compound, case, method, "shortest interfacial C–Ru bond, adsorbate C to surface Ru [Å]", "shortest interfacial H–Ru bond, adsorbate H to surface Ru [Å]", length of the longest C-H bond within the adsorbed species [Å]
CH2 adsorbed on the (0001) face of ruthenium with an existing adlayer of 2.5 acac/nm², "1.59 nm² cell, acac: acetylacetonate", rev-vdW-DF2, 2.07, 1.88, 1.19